1. C15b HfNi5: PET-OMat-S (machine-learned potential) formation energy -0.35 eV/atom
2. cadmium selenide (R3m): hybrid DFT (HSE06) calculated widest gap near the Fermi level 1.571 eV, calculated gap between filled and empty levels 1.571 eV [measured: CdSe (phase not stated): band gap = 1.74 eV (bulk material)]
3. V2Mo(110) surface (I4/mmm), t_film = 10.6 Å: DFT (PBEsol) surface energy 2.80 J/m2
4. CdMg2ZnTe4 (Pmm2): optB88-vdW hole mass (harmonic mean over directions) 0.337 m_e
5. Ba8Pd4Te3S (C2/m): hybrid DFT (HSE06) density 5.210 g/cm³, mean distance to the nearest neighbour 3.341 Å, lattice constant a 13.52 Å, lattice constant b 13.52 Å, lattice constant c 9.552 Å, β of the conventional cell 134.9 °
6. Ta2SnO6(010) surface (C2/m), t_film = 7.7 Å: DFT (PBEsol) electron affinity 3.13 eV
7. neptunyl fluoride (R-3m): hybrid DFT (HSE06) magnetic moment 0.20 μB/atom
8. Mg4LaGa3 (P4/mmm), neutral antisite gallium on the magnesium sublattice, 32 atoms per supercell: DFT (r2SCAN) mean outward shift of the defect site's first shell of neighbours -0.050 Å, largest shift of a host atom 0.096 Å
9. MnFeAs (F-43m): DFT (PBEsol) formation energy -0.15 eV/atom
10. TaFeGe(11-20) surface (P6_3mc), t_film = 6.1 Å: hybrid DFT (HSE06) (remark: doubtful: it includes the strain energy of another functional's geometry) surface energy 1.73 J/m2
11. CaPtN (P42/mmc), neutral Ca vacancy, 24-atom cell, from the pure elements: rSCAN (remark: doubtful: it includes the strain energy of another functional's geometry) formation energy 3.85 eV
12. ZrTi2SnS8 (P2/m), Sb substituting for Sn, 1 in 4: r2SCAN+D3(BJ)+SOC (remark: doubtful: it includes the strain energy of another functional's geometry) substitution energy 0.81 eV